r²SCAN+rVV10 gives ordered ZrS0.5Se0.5Te (P3m1) ((0001) in-plane biaxial strain of -3%, no out-of-plane cell relaxation) a mean distance to the closest neighbouring atom of 2.696 Å, a shortest bond length from Te to its first coordination sphere of 2.887 Å and a longest Te–neighbour distance in the first coordination sphere of 2.898 Å.